First-principles data

r2SCAN meta-GGA predicts that In$_{2}$O$_{3}$ in Pnma has a net magnetic moment μ of 0.00 μB per atom.